{"compound": "Y3Ag3TiS8", "space_group": "R-3m", "method": "HSE06", "electronic permittivity": 6.61, "refractive index": 2.57, "birefringence": 0.149, "reflectance below the gap": 0.193, "electronic polarisability [Å³ per formula unit]": 51.7}
{"compound": "tetragonal LiGa(SeO3)2", "space_group": "I-42d", "method": "r2SCAN", "vibrational free energy (50 K) [meV/atom]": 71, "vibrational free energy (100 K) [meV/atom]": 70, "vibrational free energy (200 K) [meV/atom]": 60, "vibrational free energy (298 K) [meV/atom]": 44, "vibrational free energy (600 K) [meV/atom]": -41, "vibrational free energy (1000 K) [meV/atom]": -208}
{"compound": "monoclinic LaSiP3", "space_group": "P2_1/c", "method": "HSE06+SOC", "undoped conductivity over relaxation time (900 K) [×10¹⁸ per Ω m s]": 0.0046}
{"compound": "orthorhombic SrPdPt2O6", "space_group": "Cmmm", "method": "r2SCAN+SOC", "remark": "The undoped crystal's own electrons and holes change the coefficient by 10 μV/K or more up to 10¹⁸ per cm³ at 300 K, up to 10²⁰ at 600 K and up to 10²⁰ at 900 K, and the second set's often at heavier doping and lower temperature too. Those values hang on the gap, and on giving electrons and holes the same relaxation time. r2SCAN usually makes a gap too narrow. HSE06 gives these bands a gap of 1.67 eV", "undoped conductivity over relaxation time (a, 300 K) [×10¹⁸ per Ω m s]": 0.0025, "undoped conductivity over relaxation time (a, 600 K) [×10¹⁸ per Ω m s]": 0.27, "undoped conductivity over relaxation time (a, 900 K) [×10¹⁸ per Ω m s]": 1.5, "undoped conductivity over relaxation time (b, 300 K) [×10¹⁸ per Ω m s]": 0.0010, "undoped conductivity over relaxation time (b, 600 K) [×10¹⁸ per Ω m s]": 0.15, "undoped conductivity over relaxation time (b, 900 K) [×10¹⁸ per Ω m s]": 0.95}